With r2SCAN, we obtain for a Ga atom (bonded to 4 O; 3.78 Å from the defect) at an O vacancy holding two H (charge 0; as two H on metals; the missing O was bonded to 2 In and 1 Ga; nearest metals Ga at 1.9 Å, In at 2.0 Å, In at 2.5 Å, Zn at 3.1 Å and Ga at 3.4 Å) in amorphous InGaZnO4 quenched at 3 K/ps (remark: not checked against measurements; a learned potential made the glass; with the core hole its sign may differ) an initial-state ΔBE(Ga 1s) vs. the Ga mean in the defect-free film of -0.26 eV and a defect-induced initial-state shift in the Ga 1s binding energy of the same atom of -0.02 eV.